Calculated properties

W(110) (clean surface), reaction Hf(NMe2)4 → C8H23HfN4* + H* (by C-H scission; Hf(NMe2)4 = tetrakis(dimethylamido)hafnium) at a full inhibitor layer of trimethylamine (bound by NMe3 → C3H8N* + ½ H2; 3.4 per nm²), less one molecule per cell,, 1.48 nm² cell; r2SCAN+rVV10; dTS(C–H), reacting atoms: 1.45 angstrom; dTS(H–W), reacting atoms: 1.80 angstrom; dTS(C–W), reacting atoms: 2.44 angstrom
bare Ru(0001), reaction Ru(EtCp)2 → C14H17Ru* + H* (by C-H scission; Ru(EtCp)2 = bis(ethylcyclopentadienyl)ruthenium) at a full inhibitor layer of ethanethiol (bound by EtSH → C2H5S* + ½ H2; 6.3 per nm²), 1.57 nm² cell; r2SCAN+rVV10 (remark: an unconfirmed saddle); dTS(C–H), reacting atoms: 1.62 angstrom; dTS(H–Ru), reacting atoms: 2.11 angstrom; dTS(C–Ru), reacting atoms: 2.44 angstrom